Task: estimate the HSE06 result for N_O near the a-HfO₂/a-InGa₃Zn₂O₈ interface (1.1 Å into the amorphous HfO2 from interface 1, at a site bonded to 3 Hf) (remark: one site in one model; a metastable level; includes a wider rearrangement of the stack; not converged with the cell's size; this method missed its lab check; includes rebonding).
Answer: configuration-coordinate difference ΔQ between the +1 and 0 charge states 19.5 amu^½ Å